DFT results

Formula, System, Functional, Remark, log10(k/s⁻¹) from the adsorbed state at 250 °C
a-HfO2 with a surface OH coverage of 6.7 per nm², "reaction O-[C3H9Si]* + ZrCp(NMe2)3 → O-Zr(C5H5)(NMe2)2* + [C3H9Si]NMe2 (ZrCp(NMe2)3 = (cyclopentadienyl)tris(dimethylamido)zirconium) at a full inhibitor layer of (dimethylamino)trimethylsilane (bound by SiMe3(NMe2) + H* → SiC3H9* + C2H7N; 2.5 per nm²), less one molecule per cell,, in-plane cell area 1.19 nm², pressure of the gas 10 Pa", transition-state theory on ωB97M-V//r²SCAN+rVV10, "not checked against measurements; from a constrained structure, not a true saddle; one patch of a glass that a learned potential made; with estimated vibrations", -7.2